Calculated properties

| formula | symmetry | case | functional | work function [eV] |
|---|---|---|---|---|
| Fe<sub>5</sub>Pt<sub>4</sub>Pd | P4/mmm | (101)-oriented surface, 10.6 Å film | DFT (LDA) | 4.73 |
| LaPd<sub>2</sub>SbP | P4/nmm | (100)-oriented surface, 8.9 Å film | r2SCAN+SOC | 4.14 |
| Ta<sub>2</sub>NbP<sub>3</sub> | - | film, in (10-10) orientation,, about 10 Å thick ({11-20} on the underlying hexagonal axes), with Mo for the outermost Ta | DFT-r2SCAN | 4.25 |
| ZrTa<sub>5</sub>Nb<sub>4</sub> | P4/mmm | (110)-oriented surface, 9.3 Å film | r2SCAN+SOC | 4.62 |